Relaxed structures from a DFT study of these cases:
- C on Si's site with added F near the interface of nitrided SiO2 on the polar faces of 4H-SiC
- C on Si's site near the interface of nitrided SiO2 on the polar faces of 4H-SiC

They can include metastable forms and reference structures, such as a clean host or a free molecule. Learned potentials proposed many of the starting structures, and made any amorphous part.

A periodic cell (C84FH3N13O62Si121, charge +3), relaxed in r2SCAN:
284
Lattice="11.0972 0 0 -0.4268 11.089 0 -0.4669 -0.38 26.8402" pbc="T T T"
C 7.993 0.712 0.547
C 2.035 2.072 0.715
C 3.295 7.3 0.702
C 0.216 7.964 0.701
C 10.137 2.951 0.8
C 6.352 6.525 0.762
N 5.016 1.391 0.929
C 1.225 5.072 0.869
N 8.387 8.798 0.894
N 5.417 9.578 0.871
N 2.46 10.263 0.948
N 10.553 10.983 0.904
N 7.107 3.622 0.981
N 4.206 4.298 0.981
N 9.263 5.838 1.018
Si 7.115 10.019 1.246
Si 9.737 1.148 1.3
Si 6.692 1.916 1.346
Si 5.039 7.863 1.273
Si 2.003 8.564 1.33
Si 10.056 9.302 1.295
Si 1.587 0.338 1.353
Si 3.767 2.602 1.353
Si 0.773 3.344 1.42
Si 8.789 4.148 1.428
Si 5.854 4.79 1.438
Si 2.955 5.527 1.424
Si 8.061 7.089 1.401
Si 4.151 10.771 1.352
Si -0.146 6.262 1.469
C 9.697 1.147 3.217
C 6.724 1.871 3.247
C 5.008 7.783 3.201
C 2.005 8.51 3.236
C 10.138 9.252 3.22
C 7.145 10.038 3.188
C 4.157 10.746 3.249
C 1.59 0.393 3.253
C 3.725 2.606 3.263
C 0.759 3.348 3.299
C 8.846 4.101 3.307
C 5.87 4.839 3.315
C 2.895 5.575 3.302
C -0.106 6.298 3.327
C 7.995 7.067 3.288
Si 6.713 8.308 3.85
Si 3.726 9.017 3.847
Si 8.852 10.501 3.837
Si 6.295 0.152 3.86
Si 3.301 0.884 3.877
Si 0.312 1.619 3.874
Si 8.423 2.366 3.881
Si 5.439 3.1 3.891
Si 2.466 3.842 3.908
Si 10.561 4.573 3.919
Si 7.573 5.338 3.919
Si 4.595 6.074 3.9
Si 1.604 6.797 3.9
Si 9.705 7.549 3.901
Si 0.735 9.755 3.862
C 6.304 0.149 5.77
C 3.309 0.888 5.784
C 0.316 1.626 5.782
C 8.433 2.364 5.79
C 5.447 3.103 5.795
C 2.462 3.85 5.813
C 10.566 4.581 5.815
C 7.578 5.331 5.818
C 4.591 6.073 5.805
C 1.602 6.802 5.803
C 9.708 7.545 5.803
C 6.711 8.291 5.775
C 3.73 9.016 5.765
C 0.744 9.756 5.774
C 8.857 10.496 5.76
Si 1.6 0.394 6.375
Si 9.711 1.128 6.386
Si 6.728 1.869 6.39
Si 3.741 2.612 6.399
Si 0.75 3.35 6.4
Si 8.857 4.09 6.406
Si 5.868 4.833 6.404
Si 2.885 5.58 6.415
Si -0.107 6.312 6.406
Si 7.996 7.061 6.406
Si 5.007 7.796 6.399
Si 2.025 8.527 6.386
Si 10.136 9.27 6.387
Si 7.152 10.008 6.383
Si 4.172 10.744 6.367
C 1.609 0.399 8.28
C 9.72 1.123 8.297
C 6.735 1.873 8.297
C 3.746 2.62 8.308
C 0.753 3.354 8.312
C 8.861 4.089 8.313
C 5.867 4.833 8.31
C 2.88 5.585 8.336
C -0.107 6.313 8.318
C 7.999 7.055 8.321
C 5.001 7.79 8.314
C 2.02 8.535 8.294
C 10.14 9.267 8.297
C 7.159 10.001 8.296
C 4.185 10.745 8.268
Si -0.091 -0.108 8.902
Si 8.009 0.633 8.908
Si 5.03 1.378 8.895
Si 2.04 2.119 8.889
Si 10.14 2.847 8.899
Si 7.149 3.6 8.911
Si 4.165 4.35 8.93
Si 1.173 5.084 8.921
Si 9.283 5.817 8.924
Si 6.284 6.56 8.924
Si 3.286 7.323 8.945
Si 0.315 8.041 8.915
Si 8.441 8.78 8.928
Si 5.452 9.508 8.909
Si 2.481 10.261 8.858
C 2.509 10.285 10.73
C -0.06 -0.117 10.823
C 8.018 0.625 10.818
C 5.041 1.38 10.808
C 2.051 2.126 10.818
C 10.15 2.832 10.823
C 7.151 3.601 10.824
C 9.289 5.808 10.849
C 6.273 6.559 10.834
C 5.455 9.492 10.822
C 4.158 4.364 10.855
C 1.169 5.082 10.86
C 3.241 7.359 10.91
C 0.3 8.037 10.851
C 8.454 8.778 10.858
Si 0.758 3.339 11.344
Si 1.672 0.378 11.356
Si 9.733 1.085 11.408
Si 6.746 1.87 11.422
Si 3.771 2.611 11.398
Si 8.862 4.064 11.396
Si 7.986 7.047 11.424
Si 1.933 8.678 11.442
Si 7.152 9.99 11.44
Si 4.204 10.738 11.402
Si 5.879 4.837 11.456
Si 2.866 5.611 11.462
Si -0.104 6.317 11.46
Si 4.986 7.78 11.468
Si 10.16 9.273 11.489
C 1.839 0.107 13.246
C 9.761 1.012 13.3
C 6.762 1.856 13.301
C 3.82 2.54 13.329
C 8.853 3.987 13.347
C 7.956 7.022 13.299
C 1.684 9.479 13.314
C 7.147 9.952 13.338
C 4.251 10.718 13.316
C 0.797 3.099 13.356
C 5.895 4.824 13.38
C 2.875 5.502 13.374
C -0.141 6.23 13.41
C 4.884 7.751 13.381
C 10.219 9.217 13.494
Si 2.543 3.729 13.724
Si 10.538 4.46 13.743
Si 6.333 0.141 13.947
Si 3.442 0.821 13.948
Si 0.407 1.242 13.868
Si 8.472 2.259 13.927
Si 7.61 5.301 13.929
Si 3.597 9.095 13.886
Si 5.526 3.104 14.007
Si 9.611 7.495 13.984
Si 6.64 8.25 13.973
Si 8.808 10.441 13.997
Si 4.571 5.989 14.058
C 0.482 9.234 14.18
Si 1.4 5.881 14.446
C 0.967 3.977 14.801
O 3.364 8.667 15.435
F 0.472 1.247 15.462
O 7.875 5.34 15.544
H 6.645 8.223 15.453
N 0.602 9.035 15.514
O 3.659 0.927 15.575
O 8.47 2.122 15.556
O 8.54 10.661 15.61
N 6.322 0.396 15.682
N 5.392 3.084 15.748
H 0.796 3.405 15.709
O 4.527 5.655 15.682
N 9.389 7.633 15.68
N 1.583 6.513 16.015
Si 7.941 0.715 16.229
Si 2.07 8.188 16.241
Si 5.064 1.439 16.296
Si 8.881 6.19 16.482
Si 4.992 4.474 16.75
O 10.258 5.304 16.749
Si 10.348 8.635 16.68
Si 0.48 6.096 17.335
O 6.076 5.158 17.739
O -0.056 7.584 17.693
O 2.421 8.449 17.745
O 9.929 9.74 17.74
O 7.896 0.868 17.789
O 3.866 3.889 17.788
O 8.159 6.714 17.784
O 4.857 1.489 17.891
Si 6.804 6.333 18.593
O 1.063 5.556 18.727
O 5.896 7.665 18.692
Si 3.945 2.56 18.753
O 0.16 0.717 18.904
O 2.453 1.979 18.928
Si 9.993 10.45 19.223
Si 7.578 0.312 19.282
Si 2.356 8.862 19.317
O 5.918 10.342 19.266
O 1.948 10.421 19.276
Si 1.645 0.758 19.577
Si 5.447 8.844 19.727
O 8.478 10.59 19.666
O 3.846 8.768 19.894
O 7.373 5.816 19.995
O 1.344 7.82 20.041
O 10.072 6.22 20.143
Si 0.608 6.357 20.126
O 7.454 1.647 20.159
O 4.587 2.771 20.201
O -0.398 9.809 20.561
O 8.893 3.861 20.821
Si 8.754 5.486 20.795
O 6.115 8.49 21.136
O 1.427 0.842 21.184
Si 7.901 2.678 21.343
O 1.153 5.665 21.461
Si 5.093 2.61 21.739
O 6.521 3.372 21.848
Si 0.194 10.664 21.85
O 7.574 10.431 22.123
O 5.412 1.073 22.161
O 8.57 6.057 22.273
O 8.628 1.837 22.52
Si 6.577 9.218 22.494
O 3.956 3.148 22.733
O 10.497 0.046 22.762
O 1.24 9.889 22.81
Si 8.94 0.319 23.002
Si 1.28 5.791 23.068
O 5.314 9.823 23.289
O 7.339 8.15 23.383
Si 7.715 6.6 23.514
O 2.354 6.925 23.464
Si 5.261 0.248 23.553
O 1.809 4.375 23.6
O 6.383 5.698 23.679
O -0.115 6.161 23.77
O 3.696 0.225 23.864
Si 3.178 3.663 24.049
Si 2.02 10.354 24.169
O 8.581 -0.011 24.56
O 4.596 7.322 24.727
O 6.117 0.896 24.789
O 4.193 4.676 24.793
Si 5.289 5.857 24.846
O 8.612 6.571 24.84
Si 2.999 7.533 24.808
O 2.571 9.065 24.948
O 1.486 0.13 25.131
O 2.665 2.517 25.069
Si 10.099 6.071 25.122
O -0.048 2.179 25.207
O 8.276 2.361 25.348
Si 7.587 0.871 25.508
O 9.959 4.485 25.471
Si 1.424 1.657 25.674
Si 9.734 2.921 25.815
O 2.522 6.707 26.132
O -0.294 7.158 26.14
O 6.136 5.848 26.219
H 0.799 4.701 26.617

A periodic cell (C84FH3N13O62Si121, charge +1), relaxed in r2SCAN:
284
Lattice="11.0972 0 0 -0.4268 11.089 0 -0.4669 -0.38 26.8402" pbc="T T T"
C 7.992 0.71 0.547
C 2.035 2.07 0.716
C 3.293 7.297 0.699
C 0.214 7.959 0.694
C 10.136 2.949 0.802
C 6.348 6.523 0.76
N 5.014 1.39 0.929
C 1.223 5.069 0.869
N 8.384 8.795 0.893
N 5.415 9.576 0.871
N 2.458 10.261 0.947
N 10.551 10.981 0.904
N 7.104 3.62 0.98
N 4.203 4.297 0.98
N 9.26 5.834 1.014
Si 9.736 1.145 1.309
Si 5.036 7.861 1.279
Si 2.002 8.561 1.331
Si 10.054 9.299 1.299
Si 7.113 10.017 1.253
Si 1.585 0.336 1.36
Si 6.691 1.914 1.352
Si 3.766 2.601 1.362
Si 0.772 3.343 1.427
Si 8.786 4.146 1.435
Si 5.852 4.788 1.443
Si 2.953 5.525 1.43
Si 8.058 7.085 1.406
Si 4.148 10.77 1.36
Si -0.149 6.26 1.47
C 9.694 1.145 3.218
C 6.722 1.87 3.247
C 5.004 7.782 3.201
C 2.002 8.508 3.233
C 10.135 9.249 3.218
C 7.142 10.038 3.187
C 4.154 10.746 3.25
C 1.588 0.392 3.252
C 3.722 2.606 3.264
C 0.756 3.347 3.299
C 8.843 4.099 3.307
C 5.866 4.839 3.314
C 2.892 5.574 3.302
C -0.109 6.297 3.324
C 7.991 7.066 3.287
Si 8.85 10.5 3.846
Si 6.293 0.152 3.869
Si 3.298 0.884 3.886
Si 0.309 1.619 3.884
Si 8.42 2.364 3.891
Si 5.436 3.1 3.901
Si 2.462 3.842 3.919
Si 10.557 4.572 3.928
Si 7.569 5.337 3.929
Si 4.591 6.073 3.91
Si 1.6 6.796 3.908
Si 9.702 7.547 3.909
Si 6.71 8.307 3.858
Si 3.722 9.017 3.855
Si 0.732 9.753 3.87
C 6.301 0.151 5.77
C 3.305 0.89 5.784
C 0.311 1.626 5.782
C 8.429 2.362 5.791
C 5.442 3.104 5.796
C 2.456 3.85 5.813
C 10.56 4.58 5.815
C 7.573 5.33 5.819
C 4.585 6.073 5.807
C 1.597 6.801 5.803
C 9.704 7.543 5.803
C 6.707 8.291 5.773
C 3.726 9.018 5.764
C 0.74 9.756 5.772
C 8.855 10.495 5.761
Si 1.595 0.395 6.389
Si 9.707 1.126 6.402
Si 6.723 1.871 6.407
Si 3.736 2.614 6.414
Si 0.744 3.349 6.416
Si 8.851 4.088 6.42
Si 5.862 4.834 6.42
Si 2.878 5.579 6.431
Si -0.112 6.31 6.422
Si 7.991 7.06 6.418
Si 5.003 7.798 6.41
Si 2.02 8.528 6.397
Si 10.134 9.268 6.402
Si 7.149 10.008 6.396
Si 4.169 10.747 6.38
C 1.604 0.401 8.277
C 9.715 1.12 8.3
C 6.728 1.877 8.302
C 3.739 2.626 8.307
C 0.744 3.351 8.309
C 8.853 4.086 8.311
C 5.859 4.835 8.315
C 2.869 5.586 8.337
C -0.114 6.308 8.32
C 7.991 7.056 8.318
C 4.996 7.795 8.31
C 2.017 8.537 8.288
C 10.139 9.263 8.299
C 7.156 10.001 8.296
C 4.184 10.754 8.268
Si -0.091 -0.112 8.922
Si 8.004 0.635 8.923
Si 5.019 1.39 8.918
Si 2.034 2.123 8.91
Si 10.134 2.845 8.922
Si 7.144 3.604 8.932
Si 1.162 5.074 8.947
Si 9.271 5.813 8.934
Si 6.275 6.564 8.936
Si 0.317 8.035 8.934
Si 8.44 8.779 8.943
Si 5.447 9.513 8.922
Si 2.478 10.265 8.865
Si 4.153 4.355 8.951
Si 3.28 7.326 8.957
C 2.516 10.294 10.716
C -0.055 -0.13 10.827
C 8.007 0.626 10.819
C 5.024 1.408 10.822
C 2.045 2.13 10.808
C 10.138 2.824 10.824
C 7.144 3.611 10.835
C 9.263 5.8 10.838
C 6.258 6.567 10.832
C 0.315 8.019 10.85
C 5.452 9.504 10.824
C 4.14 4.382 10.864
C 1.149 5.062 10.865
C 3.24 7.366 10.891
C 8.455 8.773 10.856
Si 1.686 0.385 11.373
Si 9.731 1.075 11.418
Si 6.736 1.88 11.437
Si 3.738 2.643 11.448
Si 0.745 3.311 11.422
Si 8.861 4.058 11.438
Si 7.971 7.044 11.435
Si 4.202 10.761 11.413
Si 5.861 4.847 11.473
Si 2.837 5.628 11.482
Si -0.136 6.291 11.465
Si 4.972 7.792 11.478
Si 1.952 8.694 11.463
Si 10.178 9.243 11.514
Si 7.156 9.988 11.452
C 1.871 0.09 13.235
C 9.754 0.981 13.293
C 6.753 1.876 13.308
C 0.775 3.007 13.319
C 7.909 7.009 13.301
C 1.731 9.52 13.306
C 7.168 9.948 13.343
C 4.262 10.775 13.315
C 3.75 2.651 13.371
C 8.864 3.986 13.373
C 5.862 4.847 13.389
C 2.772 5.647 13.384
C -0.243 6.173 13.368
C 4.87 7.788 13.384
C 10.268 9.104 13.463
Si 0.426 1.168 13.835
Si 6.349 0.155 13.94
Si 3.423 0.889 13.939
Si 8.481 2.256 13.926
Si 2.417 3.874 13.855
Si 10.58 4.442 13.853
Si 7.596 5.294 13.939
Si 3.595 9.152 13.896
Si 5.486 3.13 14.002
Si 9.571 7.475 13.954
Si 6.626 8.253 13.97
Si 8.877 10.39 13.993
Si 4.51 6.029 14.054
C 0.677 8.839 14.144
Si 1.313 6.699 14.196
C 0.864 3.757 14.838
F 0.433 1.09 15.433
H 6.636 8.225 15.451
O 3.393 8.753 15.462
O 3.676 0.954 15.572
O 8.488 2.101 15.558
H 0.695 3.057 15.646
O 7.879 5.377 15.553
N 0.682 9.166 15.622
O 8.555 10.629 15.602
N 6.34 0.395 15.682
O 4.504 5.658 15.679
N 9.436 7.655 15.665
N 5.41 3.096 15.754
N 1.56 6.611 15.926
Si 7.968 0.687 16.21
Si 5.084 1.447 16.28
Si 2.073 8.281 16.269
Si 8.912 6.23 16.469
Si 10.444 8.666 16.649
Si 4.984 4.483 16.733
O 10.267 5.324 16.742
Si 0.52 6.134 17.241
O 6.064 5.17 17.732
O -0.058 7.583 17.723
O 7.928 0.833 17.78
O 3.877 3.888 17.796
O 8.161 6.737 17.772
O 2.525 8.386 17.783
O 9.899 9.701 17.759
O 4.887 1.487 17.886
Si 6.814 6.337 18.564
Si 3.963 2.55 18.733
O 1.095 5.572 18.659
O 5.898 7.663 18.706
O 0.182 0.691 18.898
O 2.477 1.957 18.926
Si 10.002 10.424 19.206
Si 7.605 0.31 19.272
Si 2.396 8.836 19.323
O 5.947 10.336 19.293
O 1.972 10.395 19.274
Si 1.667 0.73 19.557
Si 5.465 8.839 19.741
O 8.508 10.625 19.714
O 7.383 5.801 19.968
O 3.871 8.781 19.962
O 7.457 1.653 20.147
O 10.092 6.202 20.125
Si 0.631 6.346 20.055
O 1.376 7.808 20.059
O 4.593 2.76 20.195
O -0.386 9.79 20.561
O 8.9 3.863 20.834
Si 8.766 5.49 20.765
O 6.154 8.47 21.145
O 1.449 0.824 21.171
Si 7.908 2.674 21.332
O 1.157 5.649 21.416
Si 5.1 2.594 21.724
Si 0.205 10.654 21.831
O 6.525 3.357 21.853
O 7.581 10.425 22.149
O 5.415 1.057 22.154
O 8.564 6.082 22.241
O 8.634 1.834 22.515
Si 6.587 9.207 22.502
O 3.967 3.125 22.732
O 10.513 0.047 22.755
O 1.243 9.886 22.812
Si 8.957 0.32 23.001
Si 1.28 5.78 23.018
O 5.313 9.809 23.285
O 2.346 6.915 23.448
O 7.338 8.146 23.414
Si 5.269 0.236 23.546
Si 7.721 6.594 23.499
O 1.818 4.369 23.563
O 6.389 5.691 23.673
O -0.108 6.139 23.749
O 3.706 0.217 23.875
Si 3.179 3.657 24.031
Si 2.023 10.348 24.165
O 8.61 0.001 24.568
O 4.588 7.312 24.703
O 6.132 0.882 24.779
O 4.194 4.67 24.779
Si 5.29 5.852 24.835
O 8.623 6.544 24.821
Si 2.99 7.52 24.794
O 2.566 9.052 24.941
O 1.494 0.126 25.132
O 2.655 2.522 25.06
Si 10.113 6.059 25.106
O -0.051 2.166 25.209
O 8.274 2.365 25.351
Si 7.597 0.868 25.509
O 9.976 4.476 25.468
Si 1.425 1.653 25.677
Si 9.736 2.916 25.821
O 2.527 6.698 26.126
O -0.293 7.153 26.127
O 6.128 5.854 26.213
H 0.8 4.697 26.619

A periodic cell (C84FH3N13O62Si121, charge +3), relaxed in r2SCAN:
284
Lattice="11.0972 0 0 -0.4268 11.089 0 -0.4669 -0.38 26.8402" pbc="T T T"
C 7.973 0.702 0.536
C 2.017 2.06 0.704
C 3.27 7.276 0.672
C 0.213 7.932 0.669
C 10.117 2.941 0.786
C 6.326 6.512 0.752
N 4.994 1.377 0.925
C 1.202 5.052 0.861
N 8.371 8.784 0.894
N 5.396 9.568 0.868
N 2.443 10.252 0.941
N 10.534 10.969 0.897
N 7.083 3.609 0.974
N 4.18 4.281 0.977
N 9.237 5.826 1.014
Si 7.096 10.014 1.238
Si 1.567 0.331 1.344
Si 9.713 1.139 1.289
Si 6.671 1.901 1.339
Si 5.022 7.866 1.281
Si 1.989 8.57 1.333
Si 10.039 9.296 1.286
Si 3.743 2.584 1.352
Si 0.751 3.325 1.414
Si 8.766 4.132 1.422
Si 5.827 4.771 1.433
Si 2.93 5.501 1.422
Si 8.044 7.079 1.407
Si 4.132 10.764 1.352
Si -0.169 6.237 1.463
C 1.57 0.375 3.244
C 9.676 1.128 3.205
C 6.701 1.854 3.238
C 4.98 7.766 3.197
C 1.989 8.488 3.225
C 10.121 9.227 3.208
C 7.12 10.022 3.18
C 4.134 10.731 3.246
C 3.702 2.59 3.259
C 0.735 3.33 3.291
C 8.821 4.085 3.298
C 5.843 4.827 3.307
C 2.869 5.559 3.296
C -0.128 6.281 3.32
C 7.97 7.054 3.287
Si 8.826 10.485 3.829
Si 6.269 0.139 3.867
Si 3.279 0.868 3.88
Si 0.289 1.602 3.872
Si 8.397 2.35 3.877
Si 5.416 3.085 3.889
Si 2.441 3.824 3.909
Si 10.536 4.554 3.917
Si 7.545 5.324 3.918
Si 4.566 6.057 3.908
Si 1.58 6.778 3.907
Si 9.685 7.528 3.908
Si 6.691 8.297 3.857
Si 3.704 9.01 3.861
Si 0.713 9.739 3.862
C 8.827 10.466 5.742
C 6.27 0.131 5.776
C 3.282 0.869 5.781
C 0.291 1.599 5.774
C 8.405 2.344 5.777
C 5.425 3.09 5.784
C 2.434 3.83 5.808
C 10.539 4.562 5.809
C 7.545 5.32 5.805
C 4.556 6.057 5.81
C 1.576 6.783 5.809
C 9.685 7.52 5.809
C 6.682 8.274 5.773
C 3.701 9 5.77
C 0.718 9.725 5.762
Si 1.575 0.358 6.372
Si 9.678 1.096 6.369
Si 6.701 1.854 6.399
Si 3.724 2.596 6.392
Si 0.723 3.326 6.394
Si 8.82 4.078 6.395
Si 5.839 4.82 6.412
Si 2.85 5.555 6.434
Si -0.127 6.285 6.427
Si 7.968 7.043 6.416
Si 4.98 7.779 6.415
Si 2 8.508 6.41
Si 10.109 9.248 6.396
Si 7.119 9.99 6.395
Si 4.135 10.725 6.398
C 1.577 0.347 8.257
C 9.675 1.082 8.255
C 6.702 1.86 8.295
C 3.732 2.607 8.281
C 0.715 3.311 8.309
C 8.814 4.086 8.281
C 5.834 4.827 8.306
C -0.125 6.279 8.345
C 7.973 7.045 8.32
C 4.975 7.777 8.316
C 1.996 8.51 8.315
C 10.114 9.25 8.297
C 7.122 9.987 8.301
C 4.136 10.726 8.303
C 2.837 5.554 8.36
Si 2.041 2.052 8.824
Si 10.054 2.806 8.829
Si -0.125 -0.118 8.911
Si 7.973 0.621 8.922
Si 4.999 1.364 8.917
Si 7.111 3.593 8.918
Si 4.14 4.333 8.946
Si 9.252 5.804 8.937
Si 6.259 6.552 8.94
Si 0.29 8.024 8.94
Si 8.412 8.773 8.942
Si 5.415 9.497 8.941
Si 2.43 10.23 8.933
Si 1.138 5.034 8.956
Si 3.272 7.296 8.967
C 2.071 2.042 10.685
C 10.028 2.789 10.692
C -0.108 -0.091 10.831
C 7.976 0.636 10.829
C 4.992 1.382 10.814
C 7.121 3.611 10.812
C 9.266 5.814 10.842
C 6.259 6.571 10.842
C 0.277 8.05 10.842
C 5.42 9.508 10.849
C 4.14 4.362 10.856
C 3.268 7.334 10.888
C 8.433 8.796 10.858
C 2.43 10.239 10.856
Si 0.662 3.09 11.039
C 1.155 5.109 11.03
Si 9.685 1.105 11.443
Si 6.696 1.888 11.434
Si 3.723 2.623 11.42
Si 8.836 4.073 11.406
Si 7.972 7.067 11.436
Si 1.601 0.391 11.457
Si 5.864 4.847 11.477
Si 2.91 5.628 11.526
Si -0.165 6.372 11.519
Si 4.984 7.796 11.505
Si 1.946 8.544 11.503
Si 10.15 9.296 11.492
Si 7.124 10.011 11.463
Si 4.144 10.749 11.453
C 0.919 4.132 12.369
C 1.672 0.73 13.298
C 9.747 1.17 13.334
C 6.687 1.914 13.305
C 3.683 2.681 13.306
C 8.91 4.06 13.294
C 7.968 7.088 13.298
C 4.138 10.755 13.348
C 5.909 4.875 13.39
C 2.898 5.625 13.449
C 4.934 7.796 13.426
C 1.799 8.582 13.438
C 7.149 10.027 13.35
C -0.163 6.36 13.469
C 10.278 9.31 13.462
Si 2.245 3.866 13.661
Si -0.385 4.503 13.664
Si 8.421 2.373 13.92
Si 7.67 5.342 13.909
Si 6.274 0.192 13.965
Si 3.357 0.947 13.99
Si 5.441 3.174 13.999
Si 9.621 7.591 13.982
Si 6.678 8.308 13.993
Si 3.634 9.06 13.955
Si 8.842 10.559 14.004
Si 4.596 6.039 14.102
Si 1.563 6.741 14.125
C 0.56 9.198 14.143
Si 0.291 1.557 14.218
C 0.726 3.366 14.709
O 7.975 5.4 15.517
H 6.684 8.28 15.471
N 0.626 9.233 15.498
O 3.622 1.039 15.606
O 8.414 2.209 15.552
O 3.479 9.003 15.576
O 8.495 10.731 15.605
N 6.286 0.459 15.698
F 0.229 0.858 15.653
N 5.363 3.148 15.745
O 4.606 5.745 15.73
N 9.392 7.763 15.671
H 0.704 3.357 15.799
N 1.693 6.81 15.894
Si 7.91 0.792 16.221
Si 5.04 1.513 16.311
Si 2.118 8.473 16.259
Si 9.013 6.246 16.424
O 10.436 5.423 16.589
Si 10.363 8.765 16.657
Si 5.035 4.537 16.766
Si 0.619 6.267 17.182
O -0.02 7.696 17.642
O 6.172 5.169 17.733
O 7.903 0.94 17.787
O 3.927 3.977 17.845
O 8.344 6.628 17.802
O 2.267 8.872 17.768
O 9.835 9.787 17.759
O 4.873 1.56 17.916
O 1.167 5.707 18.602
Si 6.953 6.321 18.561
O 6.127 7.708 18.639
O 0.422 0.644 18.81
Si 4.027 2.655 18.81
O 2.553 2.083 19.116
Si 10.089 10.519 19.196
Si 7.662 0.417 19.297
O 6.085 10.355 19.309
Si 2.455 8.976 19.372
O 9.075 -0.194 19.743
Si 1.767 0.821 19.707
O 3.989 8.688 19.721
Si 5.588 8.84 19.672
O 2.221 10.54 19.689
O 7.462 5.804 19.991
Si 0.706 6.42 20.041
O 1.455 7.881 20.04
O 10.17 6.244 20.132
O 7.455 1.752 20.171
O 4.74 2.894 20.226
O -0.336 9.816 20.527
Si 8.849 5.524 20.79
O 8.99 3.9 20.896
O 6.14 8.453 21.131
O 1.283 0.947 21.26
Si 7.984 2.714 21.379
O 1.239 5.703 21.389
Si 5.192 2.651 21.762
Si 0.185 10.658 21.847
O 6.623 3.385 21.97
O 5.448 1.09 22.143
O 7.536 10.446 22.106
O 8.617 6.146 22.252
O 8.73 1.814 22.505
Si 6.559 9.218 22.477
O 10.479 -0.114 22.813
O 4.033 3.151 22.76
O 1.282 9.905 22.777
Si 8.945 0.282 22.991
Si 1.328 5.798 22.995
O 5.281 9.821 23.256
O 2.379 6.941 23.446
O 7.325 8.186 23.413
Si 5.263 0.258 23.521
O 1.862 4.386 23.535
Si 7.744 6.645 23.494
O 6.42 5.727 23.683
O -0.064 6.136 23.738
O 3.701 0.258 23.849
Si 3.211 3.673 24.037
Si 2.034 10.374 24.14
O 8.563 -0.022 24.554
O 4.605 7.332 24.748
O 6.105 0.89 24.78
O 4.209 4.698 24.805
Si 5.312 5.871 24.834
O 8.657 6.603 24.816
Si 3.01 7.557 24.784
O 2.579 9.084 24.937
O 1.497 0.141 25.112
O 2.657 2.551 25.07
Si 10.131 6.059 25.072
O -0.053 2.181 25.198
O 8.263 2.358 25.337
Si 7.574 0.866 25.488
O 9.954 4.486 25.458
Si 1.424 1.665 25.655
Si 9.723 2.917 25.797
O 2.521 6.719 26.122
O -0.264 7.155 26.121
O 6.148 5.87 26.223
H 0.779 4.676 26.61
